DFT results

Ga2 Se2 Te3 in C2/m by rVV10 => computed band gap 0.46 eV
Mg4 Pt1 Si2(11-20) surface in R-3m, 4.4 Å slab by hybrid DFT (HSE06) => work function 3.64 eV
Ag2 Cd1 Se2 Si1 Te2 in Fmm2 by SevenNet-0 (machine-learned potential) => formation energy -0.28 eV/atom
Ba1 Pd2 Sb2 Zr1(11-20) surface in P-3m1, 9.1 Å slab by hybrid DFT (HSE06) (remark: doubtful: it includes the strain energy of another functional's geometry) => surface energy 0.84 J/m2
Nb1 O12 Ti5 in C2/m, neutral interstitial hydrogen (H_i), 36 atoms per supercell by DFT-PBEsol => density of states within about 0.4 eV of the Fermi level 0.477 states/eV per atom
Ga2 Ni1 Sc1(010) surface in Cmcm, 9.5 Å slab by PET-OMat-S (machine-learned potential) => surface energy 1.12 J/m2
Pd12AuIn3 in P4/mmm by rev-vdW-DF2 => density of states within about 0.4 eV of the Fermi level 0.821 states/eV per atom
Br1 Po1 Sc1 in Pmmn by PET-MAD-S 1.6+D3(BJ) (machine-learned potential) => formation energy -1.54 eV/atom
sodium diselenide(11-20) surface in P63/mmc, 11.6 Å slab by DFT (r2SCAN) => surface energy 0.40 J/m2
N3 Y2 Zr1 in P-3m1 by DFT-PBEsol => volume 13.3 Å³/atom
Cd2 Hg2 Se5 Zn1(100) surface in I-4m2, 8.5 Å slab by DFT-PBEsol => electron affinity 4.56 eV
InAl3N2P2 in P3m1, (11-20) surface, 3.5 Å film by DFT-PBEsol => mean distance to the nearest neighbour 1.956 Å, distance between the film's outermost nuclei 3.071 Å, shortest distance between two atoms 1.781 Å
Bi1 Ni1 O4 in I41md by DFT (r2SCAN) => density of states within about 0.4 eV of the Fermi level 0.072 states/eV per atom, spin polarisation near the Fermi level 75.28 %, largest spin moment on one atom 0.982 μB
In2 La6 N1 in Fm-3m by hybrid DFT (HSE06) (remark: doubtful: it includes the strain energy of another functional's geometry) => formation energy -0.65 eV/atom
Pd3 Pt2 Y1(0001) surface in R-3m, 14.0 Å slab by DFT (r2SCAN) => work function 4.20 eV
Co1 Cu5 Y6(001) surface in Immm, 21.6 Å slab by DFT-PBEsol => work function 3.24 eV